Simulation summary

| Formula | Symmetry | Case | Method | Remark | Result |
|---|---|---|---|---|---|
| HfZr3CN3 | P4mm | Pb substituting for Zr (next to 6 N), 1 in 12 | PBEsol | - | density of states within about 0.4 eV of the Fermi energy 0.274 states/eV per atom |
| Ni3Ru4Mo | Pmm2 | iron-for-ruthenium substitution (next to 4 Mo, 4 Ni and 4 Ru), 1 out of 16 | PBEsol | - | a-axis lattice constant 2.667 Å; lattice constant b 8.329 Å; unit-cell parameter c 4.488 Å; doped-site bond distance d_avg, averaged over the 12 nearest neighbours 2.586 Å; change in average atomic volume -0.778 % |
| GaZnAu4Sc2 | R-3m | - | r²SCAN | - | a-axis lattice constant 4.630 Å; unit-cell parameter c 22.68 Å; calculated density 11.98 g/cm³; ⟨d_NN⟩ 2.807 Å; shortest interatomic distance d_min 2.784 Å |
| InGa2AlP4 | P3m1 | (11-20) surface, 5.9 Å film | PBEsol | - | E_vac − E_CBM 4.6 eV |
| W2VSi6 | I4/mmm | (110)-oriented surface, film thickness 4.5 Å | PBEsol | - | theoretical band-gap energy 0.0 eV |
| InYSe3 | P21/m | - | HSE06 | - | a-axis lattice constant 7.367 Å; lattice constant b 4.170 Å; unit-cell parameter c 10.90 Å; calculated density 4.679 g/cm³; ⟨d_NN⟩ 2.651 Å; conventional unit cell angle β 110.9 ° |
| beta-WB | Cmcm | (100)-oriented surface, film thickness 7.9 Å | HSE06 | doubtful: it includes the strain energy of another functional's geometry | E_surf 4.0 J m-2 |
| Hf7TiC8 | C2/m | Nb substituting for Hf (site 4 of 4), 1 in 14 | r2SCAN+SOC | - | density of states within about 0.4 eV of the Fermi energy 0.141 states/eV per atom |
| SnAu2Gd2 | P4/mbm | (100)-oriented surface, film thickness 3.9 Å | MS0 | - | electron spin polarization in an energy window around E_F 21.57 %; maximum atom-resolved spin moment 6.987 μ_B |
| Al3Cu2Ni2 | R3m | - | r²SCAN | - | a-axis lattice constant 2.693 Å; unit-cell parameter c 42.30 Å |
| YLa2Mg | P4mm | neutral yttrium antisite on the lanthanum site (next to 8 La and 4 Y), 32-atom supercell, elemental reference states | HSE06 | doubtful: it includes the strain energy of another functional's geometry | ΔE_f 0.0 eV |
| NbVO5 | Pnma | Br substituting for O (site 3 of 4), 1 in 20 | r2SCAN+rVV10 | - | substitutional energy 2.6 eV |
| K8BC7 | P1 | intermediate pair | r2SCAN+rVV10 | - | net spin magnetisation per cell 2 μ_B; maximum atom-resolved spin moment 0.170 μ_B |
| GaRh2CaSi | P4/nmm | (100)-oriented surface, film thickness 6.2 Å | HSE06 | doubtful: it includes the strain energy of another functional's geometry | E_surf 1.4 J m-2 |
| Ru3HfSc2 | P4/mmm | (101)-oriented surface, film thickness 12.1 Å | rev-vdW-DF2 | - | work function Φ 3.8 eV |
| Ag3Hf | P4/nmm | (100)-oriented surface, film thickness 4.8 Å | r²SCAN | - | E_surf 1.4 J m-2 |
| Co6Ta2B | Fm-3m | carbon-for-boron substitution, 1 out of 4 | HSE06 | - | net spin magnetisation per cell 13.22 μ_B; maximum atom-resolved spin moment 1.038 μ_B |
| ordered ZnSe0.5S0.25Te0.25 | I-42m | - | Stillinger-Weber (force field) | - | single-crystal elastic constant C44 41.05 GPa; highest Gamma-point phonon wavenumber of the calculated cell 419.3 cm⁻¹; formation energy referenced to the I-42m phases of Zn4Se3Te and Zn4S3Te -0.916 meV atom⁻¹; polycrystalline Poisson's ratio ν (Hill average) 0.308; isotropic aggregate V_P 4.860 km s⁻¹; transverse wave speed c_T in a polycrystalline solid 2.560 km s⁻¹ |
| BeCdSn2P4 | I-4 | - | PBEsol | - | direction-averaged hole mass m_h (harmonic mean) 0.176 m₀; shear modulus (VRH average) 38.62 GPa; Young's modulus E in the Hill approximation 98.16 GPa; single-crystal elastic constant C11 104.3 GPa; single-crystal elastic constant C12 54.05 GPa; single-crystal elastic constant C13 54.09 GPa |
| CrMo3 | Pm-3n | neutral molybdenum vacancy, 32-atom simulation cell, Mo-rich chemical potentials | HSE06 | doubtful: it includes the strain energy of another functional's geometry | ΔE_f 3.9 eV |
| MoCoP2 | P63/mmc | neutral cobalt vacancy, 32-atom host supercell | HSE06 | - | density of states within about 0.4 eV of the Fermi energy 0.270 states/eV per atom |
| PtRh4Ta5 | P4/mmm | (101)-oriented surface, film thickness 8.4 Å | r²SCAN | - | work function Φ 4.1 eV |
| W2Ba3O9 | R-3c | sodium-for-barium substitution, 1 out of 6 | HSE06 | - | substitutional energy 5.3 eV |
| TaNbSn3S7Se3 | Cm | - | rev-vdW-DF2 | - | mean atomic volume 24 Å3/atom |